Hg3Sc2S6 (R-3) / a learned potential, on slabs that it relaxed and DFT didn't / weighted surface energy ⟨γ⟩ from the Wulff construction (slabs optimised with an ML potential, not with DFT) 0.34 J/m^2 / Wulff area fraction of the main facet family from slabs relaxed with a machine-learning potential but not with DFT 60 % / flatness of the Wulff polyhedron based on surface slabs relaxed only with a machine-learned force field 1 / elongation of the equilibrium crystal shape from slabs relaxed with a machine-learned potential rather than DFT 1.06 / Wulff shape sphericity (MLIP-relaxed slabs, no DFT relaxation) 0.91